Computed values

| compound | space group | system | theory | remark | result | expt. |
|---|---|---|---|---|---|---|
| chalcopyrite silver aluminium sulfide | - | +1% axial strain in the [001] direction | GGA-PBEsol | - | strain energy 0.237 meV per atom; tension-positive uniaxial stress 0.373 GPa | - |
| HfV3P2 | I4mm | (110) biaxial strain, ε = -0.75% | HISS | - | atomic volume 13.5 Å³/atom | - |
| anti-ThCr2Si2-type La2BiO2 | - | (001) biaxial strain, ε = -0.8% | WC | - | N(E) within ~0.2 eV of E_F 0.158 states/eV per atom | - |
| B-tantala | - | - | r²SCAN | - | enthalpy of formation -3.09 eV atom⁻¹ | Ta2O5 (phase not stated): formation enthalpy -486 kcal/mol (298 K) |
| LaScO3 (lanthanum scandate) | Imma | - | r²SCAN | without LO-TO splitting | maximum zone-center phonon frequency (no LO-TO splitting) 694 cm^-1 | - |
| H2InIBr4 | P1 | - | RS-DDH | - | calculated energy gap 4.64 eV | - |
| Ti3MoC4 | R-3m | - | GFN1-xTB (tight binding) | - | Voigt–Reuss–Hill shear modulus 124.3 GPa; aggregate Young's modulus Y (VRH) 315.9 GPa; second-order elastic constant C11 406.8 GPa; second-order elastic constant C12 148.5 GPa; second-order elastic constant C13 150.0 GPa; second-order elastic constant C33 358.9 GPa | - |
| SrMg4S5 | C2/m | - | LDA | doubtful: it includes the strain energy of another functional's geometry | enthalpy of formation -1.68 eV atom⁻¹ | - |
| In6PSb5 | C222 | external pressure of 2 GPa | r²SCAN | - | frequency of the lowest Γ-point optical mode (negative values denote imaginary frequencies) 36.93 cm^-1 | - |
| TaVAl | Imma | - | GGA-PBEsol | - | electron-phonon resistivity at 300 K 46.1 uOhm cm | - |
| CsRb2Ir3S6 | Cm | (001) biaxial strain, ε = -2% | MS-B86bl | - | strain energy 10.94 meV per atom; average in-plane normal stress (+ tensile, − compressive) -3.980 GPa | - |
| Hf4AgGa | I422 | - | GGA-PBEsol | - | frequency of the lowest Γ-point optical mode (negative values denote imaginary frequencies) 79.38 cm^-1; phonon-limited in-plane resistivity ρ_ab at 300 K 177.2 uOhm cm; c-axis ρ_e-ph at 300 K 60.38 uOhm cm; electron-phonon coupling parameter 0.545; electron MFP at 300 K 2.103 nm | - |